formula; symmetry; system; functional; remark; result
GaN(10-10), with one OH on each top Ga and one H on each top N, after replacing 1.0 OH per nm² by Br; -; 0.99 nm² cell; r²SCAN+rVV10; -; "initial mean Bader charge of surface Ga later bonded to 1 added Br 1.75 e; average Bader charge on surface Ga atoms with 1 added Br, after surface modification 1.62 e; average initial length of the Ga–N back bonds left unbroken by the modification, for surface Ga atoms that bond to 1 added Br 1.946 Å; final mean length of surviving Ga–N back bonds at surface Ga coordinated by 1 added Br 1.938 Å"
diamond (carbon); -; silicon–hydrogen defect pair (Si_C–H_i), net spin moment: 1 μB for charge 0, 0 μB for charge -1, metastable defect configuration for charge -1; HSE; "the pair isn't bound at some charges; such values missed their lab check"; "PL band width W(0 K) for electron capture by the 0 state 0.31 eV; emission FWHM at 0 K for hole capture in charge state -1 0.29 eV"
non-crystalline Ga-Zn oxide of metal composition Ga:Zn = 1:2; -; "Ga atom (neighbours O at 1.81, 1.82, 1.89 and 1.94 Å; nearest metal Zn at 2.86 Å; 3.39 Å from the defect) at an O vacancy holding one H (charge 0; as H on metal; the missing O was bonded to 2 Ga and 1 Zn; nearest metals Zn at 1.6 Å, Ga at 2.0 Å, Ga at 2.6 Å, Ga at 3.2 Å and Zn at 3.2 Å)"; HSE06 on r²SCAN geometries; "not checked against measurements; a learned potential made the glass; it may ionize in a larger cell; this method's Ga and In couplings were 30 to 70% too small in two measured radicals; the isotropic part lacks core polarization; this form is never the stable one in HSE06"; "isotropic hyperfine coupling a_iso of gallium-69 62.9 MHz; principal ⁶⁹Ga hyperfine coupling constant of smallest magnitude 59.9 MHz; ⁶⁹Ga hyperfine principal value (intermediate in magnitude) 60.3 MHz; largest-magnitude principal value of the ⁶⁹Ga hyperfine tensor 68.4 MHz"
isolated Bi adatom on Cu(100); -; -; GGA-PBEsol; the same calculation in r2SCAN+rVV10 missed its lab check on metal adatoms; energy change on adsorbing an isolated atom on the surface (negative if bound) -3.662 eV
the reaction MoO2Cl2* + Si* → MoO2Cl* + SiCl* on Si-terminated Mo3Si(110) precovered with 8.9 Si per nm²; -; 1.35 nm² cell; harmonic transition-state theory on RPBE//rev-vdW-DF2; "an adsorbed state may be short-lived; the surface itself rearranges; the layer rearranges into a higher form than its reference, and a lower one may exist; a lower path, on which other bonds change too, may exist; may be too fast, as any rise to the separated fragments isn't counted; further bonds break past the saddle"; "log10 of the forward reaction rate per site in s⁻¹ at unit coverages and 200 °C 3.4; log10 of the forward reaction rate per site in s⁻¹ at unit coverages and 300 °C 5.0; log10 of the forward reaction rate per site in s⁻¹ at unit coverages and 400 °C 6.1"
low-cristobalite SiO2(101) carrying 4.9 single (Q³) SiOH groups per 100 Å²; -; "reaction Sn-O-H* + Ti(OMe)4 → Sn-O-Ti(OMe)3* + MeOH (next cycle's ligand exchange; following O-H* + SnCl4 → O-SnCl3* + HCl and then O-SnCl3* + H2O → O-SnCl2(OH)* + HCl and then O-SnCl2(OH)* + H2O → O-SnCl(OH)2* + HCl and then O-SnCl(OH)2* + H2O → O-Sn(OH)3* + HCl; the grafted Sn is bonded to one O and one OH of the surface), in-plane supercell area of 1.63 nm²"; transition-state theory on HSE06-D3(BJ)//r²SCAN+rVV10; "r2SCAN+rVV10 missed its lab check on barriers; a lower path may exist; other bonds change too; the products lie above the transition state; the starting surface has a lower form"; "log10 k for the surface reaction of the adsorbed reactant (k in s⁻¹, 100 °C) 2.2; log10 k for the surface reaction of the adsorbed reactant (k in s⁻¹, 200 °C) 4.3; log10 k for the surface reaction of the adsorbed reactant (k in s⁻¹, 300 °C) 5.7; log10 k for the surface reaction of the adsorbed reactant (k in s⁻¹, 400 °C) 6.7"
alpha-alumina; R-3c, #167; hafnium–nitrogen defect pair (Hf_Al–N_O), charge -1, spin 1/2, about C1 symmetry, nucleus: Hf with 1 N at 2.05 Å and 5 O at 2.06 to 2.21 Å, part of the defect and with the most spin; HSE; -; "atomic spin population (Voronoi partitioning) 0.636 electrons; spin-up minus spin-down s occupation in the atom's PAW sphere 0.004 electrons; p-orbital spin population in the atom's PAW sphere 0.006 electrons; d contribution to the site's PAW-sphere spin magnetisation 0.601 electrons"
rutile SnO2; P42/mnm; Tc on Sn's site, charge 0, spin 3/2, about D2h symmetry, nucleus: O with 3 Sn at 2.06 Å, 4.26 Å from the atom with the most spin, mean of 8 alike; PBEsol on HSE06 geometries; -; "¹⁷O A_iso -0.93 MHz; ¹⁷O dipolar hyperfine coupling T (A∥ = a_iso + 2T) -0.23 MHz; ¹⁷O nuclear quadrupole coupling e²Qq/h 6.55 MHz; atomic spin population (Voronoi partitioning) 0.003 electrons"
substitutional C on the Si site near the SiO2/4H-SiC(11-20) interface; -; interface 1, site 0.9 Å inside 4H-SiC, with 3 C and 1 O nearest neighbours bonded; r²SCAN; "one site in one model; the same calculation in HSE06 missed its lab check"; "Hubbard U of the defect level, U_eff, with q = 0 as the middle charge state 2.98 eV; Hubbard U of the defect level, U_eff, with q = -1 as the middle charge state 0.56 eV"
non-crystalline Ga-Zn oxide of metal composition Ga:Zn = 1:1; -; "Zn atom (bonded to 4 O; 3.71 Å from the defect) at an O vacancy holding one H (charge +1; as H on metal; the missing O was bonded to 1 Ga and 3 Zn; nearest metals Zn at 1.9 Å, Zn at 1.9 Å, Ga at 2.0 Å, Zn at 2.4 Å and Zn at 3.7 Å)"; HSE06 on r²SCAN geometries; "such values missed their lab check; a learned potential made the glass"; ⁶⁷Zn quadrupolar coupling constant C_Q 32.9 MHz
amorphous In2O3 (a-In2O3); -; "O atom (of a hydroxyl; neighbours In at 2.22 Å (which has 6 O), In at 2.25 Å (6 O), In at 2.27 Å (6 O); H at 0.985 Å; 0.98 Å from the defect) at interstitial H (charge +1; as a hydroxyl; nearest metals In at 2.4 Å, In at 2.7 Å, In at 2.8 Å, In at 2.9 Å and In at 3.7 Å), broadening of 1 eV, energy axis shifted so the ZnO peak matches experiment"; r²SCAN with half a core hole; "not checked against measurements; a learned potential made the glass"; "maximum cross-section σ_max of the 1st of 2 O K-edge absorption peaks 0.97 Mb; absolute height of the 2nd of 2 peaks in the oxygen K-edge absorption spectrum 1.05 Mb"
A-type lanthanum oxide; -; nitrogen–zirconium defect pair (N_O–Zr_La), charge +3, spin 1/2, on the O site with 4 La at a mean 2.39 Å, about C1 symmetry, nucleus: O with 1 Zr at 2.17 Å and 3 La at 2.38 to 2.47 Å, 2.81 Å from the atom with the most spin; r²SCAN on HSE06 geometries; in a test radical the isotropic part was over 25% off the all-electron value; "¹⁷O A_iso -8.44 MHz; ¹⁷O dipolar hyperfine coupling T (A∥ = a_iso + 2T) -4.24 MHz"
the gas-phase dissociation Sc(tBu)Cl2 → Sc(tBu)Cl + Cl; -; -; CCSD(T)//ωB97X-D3(BJ); not checked against measurements; bond cleavage energy at 0 K 5.44 eV
perovskite CaTiO3 with 1 Zn and 2 Ta both substituting for Ti per 8 formula units; -; lowest-energy config. found, stress = 0, SG P1, pseudocubic a ≤ b ≤ c, single domain, 0 K, const. strain; r²SCAN+rVV10 with PBEsol's Born charges and ε∞; "this method missed its lab check; the cell is polar, so this may be a frozen ferroelectric's response; r2SCAN+rVV10 overestimates undoped CaTiO3's permittivity"; "b-axis large-signal dielectric constant κ for a ±1 MV/cm field swing 128; polarisation response to a 1 MV/cm field along b, in the less polarisable sense 9.39 μC cm⁻²; dielectric energy density at 1 MV/cm applied in the less easily polarised sense of the b axis 3.96 J/cm³; b-axis polarization induced by a 1 MV/cm field of the softer polarity 13.12 μC cm⁻²; energy-storage density W at E = 1 MV/cm (E ∥ b, softer polarity) 4.00 J/cm³"
beta-silicon carbide; -; chlorine-on-carbon substitution, q = +2, 1 unpaired spin, defect density 1e20 cm⁻³, without phonon-carrier scattering; r²SCAN + T-matrix and Boltzmann transport; "this method missed its lab check on dopants that give free carriers; leaves out scattering by the defect's spin or reorientation"; "mean phonon-defect scattering rate at 2 THz (mass perturbation only) 0.048 ns⁻¹; mean phonon-defect scattering rate at 3 THz (mass perturbation only) 0.27 ns⁻¹; mean phonon-defect scattering rate at 4 THz (mass perturbation only) 1.0 ns⁻¹; mean phonon-defect scattering rate at 6 THz (mass perturbation only) 8.7 ns⁻¹; mean phonon-defect scattering rate at 8 THz (mass perturbation only) 44 ns⁻¹; mean phonon-defect scattering rate at 12 THz (mass perturbation only) 22 ns⁻¹"
bare Mo(110) surface; -; "band of the C-H stretch of CH3 bonded to Mo and Si (the lower in wavenumber of 2 such; 2 modes per cell) at the reacting site before the step Cl* + SiMe3* → SiMe3Cl (earlier: SiMe3Cl dissociates at its bond to Cl), in-plane cell area of 1.1 nm²"; r²SCAN+rVV10; -; "average length of the bonds undergoing the stretching vibration 1.128 Å; interatomic force constant along the bond axis, from the Cartesian Hessian 20.8 eV/Å²"
wurtzite aluminum nitride; -; germanium–titanium defect pair (Ge_Al–Ti_Al), charge -1, spin 1/2, about Cs symmetry, nucleus: Ti with 4 N at 1.88 to 2.20 Å and 1 Ge at 2.62 Å, part of the defect and with the most spin; r²SCAN on HSE06 geometries; "transition-metal guests' couplings missed their lab check; the orbital term is left out, and may be large; in a test radical the isotropic part was over 25% off the all-electron value"; dipolar hyperfine constant T for ⁴⁷Ti (A∥ = a_iso + 2T) 12.2 MHz
bare Rh(111) surface; -; "band of the antisymmetric N-C stretch of CH3 bonded to N (mixed with the rock of CH3 bonded to N; the lower in wavenumber of 2 such; one mode per cell) at the reacting site after the step SiMe3(NMe2) → SiMe3* + NMe2*, in-plane cell area of 1.0 nm²"; rev-vdW-DF2; the product may have lower forms; average length of the bonds undergoing the stretching vibration 1.472 Å
amorphous indium gallium zinc oxide with an atomic ratio of In:Ga:Zn = 4:1:1; -; "In atom (bonded to 6 O; 3.90 Å from the defect) at an O vacancy holding one H (charge -1; as H on metal; the missing O was bonded to 1 In and 2 Ga; nearest metals Ga at 1.6 Å, In at 1.7 Å, Ga at 2.1 Å, In at 3.5 Å and In at 3.6 Å)"; r²SCAN; "not checked against measurements; a learned potential made the glass; it may ionize in a larger cell; metals trap two of the electrons, and in HSE06 such forms are almost never as stable as charge +1; without the cell's charged background, about 0.2 eV higher per unit of positive charge; with the core hole its sign may differ"; "initial-state chemical shift of the In 1s binding energy from its mean in the defect-free film 0.18 eV; In 1s binding energy shift without final-state effects, relative to the same atom in the absence of the defect -0.12 eV"
Ga segregant at the N-terminated Cu(111)/TiN(111) coincidence interface; -; one solute atom per 0.66 nm², with TiN strained -2.4% and -2.4% to fit a 4:3 surface-cell match at 30° rotation; r²SCAN; "this method missed its lab check; an idealized interface, with no sites tried inside the TiN"; "Rice-Wang change in work of separation per solute atom, solute on the Cu fracture surface (negative if embrittling) -0.50 eV; work of separation with solute minus that without, per area (solute on the Cu side of the fracture) -0.12 J/m^2"
hydroxylated (-111) face of monoclinic-phase HfO2 with singly coordinated OH at 2.3 nm⁻² and bridging OH at 2.3 nm⁻²; -; "band of the antisymmetric Hf-O stretch of O bonded to three Hf (mixed with the skeletal bend at Hf bonded to seven O; antisymmetric Hf-O stretch of O bonded to two Hf; one mode per cell) at the reacting site before the step (O)2HfCl2* + H2O → (O)2HfCl(OH)* + HCl (earlier: HfCl4 binds at O-H and loses Cl as HCl, then the grafted group loses Cl as HCl to another O-H), in-plane cell area of 1.3 nm²"; GGA-PBEsol; "not checked against measurements; less sure, as it couples to atoms that were held; rough, from few k-points"; integrated IR absorption intensity per cell, summed over both in-plane polarisations 570 km/mol
zircon (ZrSiO4); -; chromium-on-silicon substitution, Δμi = 0 for all elements, relative to the elemental phases; rev-vdW-DF2 with HSE06 band edges; not checked against measurements; "formation energy (EF = Eg/2) 3.59 eV; most stable charge state with the Fermi level at midgap 0.00 e"
gaseous Ti(GeH3)Cl3; -; name: trichloro(germyl)titanium; binary-encounter-Bethe (BEB) theory on G0W0 levels//ωB97X-D3(BJ); not checked against measurements; "maximum total electron-impact ionization cross section 18.3 Å²; peak position of the electron-impact ionization cross section 67 eV"
fluorinated wurtzite ZnO(10-10) with 11.9 F/nm²; -; "ligand transfer F* + Al(CH3)3 → CH3* + AlF(CH3)2, which hands CH3 to a top Zn atom (originally bonded to 4 F and 1 O; already with 1 CH3 in place of as many F; already 4.5 Å from its original site), surface area of 1.34 nm² per cell"; rev-vdW-DF2//r²SCAN+rVV10; "r2SCAN+rVV10 missed its lab check on barriers; a higher saddle may lie on the way; a lower path may exist; a more strongly bound state lies off this path; the barrier may be largely the molecule's release from another site; the surface is metastable, as it has a lower form"; overall energy barrier, desorption included (largest energy rise from any state to any later state) 1.24 eV